First-principles data

| Formula | Functional | Remark | Result |
|---|---|---|---|
| AuSn(101̄1) [P6₃/mmc]/YNiSb(100) [F4̄3m] interface | r2SCAN+rVV10 | this method failed a lab check: work of separation | work of separation 1.89 J/m2 |
| Pd₂Ge(101̄0) [P6̄2m]/TiN(100) [Fm3̄m] interface | r2SCAN+rVV10 | - | work of separation 1.86 J/m2; d_min (film–substrate) 2.21 angstrom; V_CPD 1.85 eV |
| TiO₂(110) [P4₂/mnm]/SiC(110) [F4̄3m] interface | r2SCAN+rVV10 | - | work of separation 1.84 J/m2; d_min (film–substrate) 1.45 angstrom; interface dipole barrier -0.0747 eV |
| CuAu(101) on W2C(101) (ζ-Fe2N structure) | r2SCAN+rVV10 | - | work of separation 3.08 J/m2; W_ad (capped at 2γ_metal) 2.81 J/m2; contact angle (CA) 0 deg; interfacial spacing d 1.89 angstrom |
| I-4 ZnIn2Se4(001) on Pm-3m SrZrO3(100), fit 2 | r2SCAN+rVV10 | - | work of separation 1.19 J/m2; d_min (film–substrate) 2.16 angstrom; interface dipole barrier 2.19 eV |
| Na(100) [Im3̄m]/BaZrO₃(100) [Pm3̄m] interface | r2SCAN+rVV10 | this method failed a lab check: work of separation | work of separation 0.835 J/m2 |
| CaNb₂O₆(100) [Pbcn]/CuBSe₂(101) [I4̄2d] interface | r2SCAN+rVV10 | - | work of separation 1.24 J/m2; d_min (film–substrate) 1.95 angstrom; interface dipole barrier -3.86 eV |
| BaCl₂(100) [Pnma]/PbS(100) [Fm3̄m] interface | r2SCAN+rVV10 | - | work of separation 0.304 J/m2; d_min (film–substrate) 3.05 angstrom; interface dipole barrier 0.131 eV |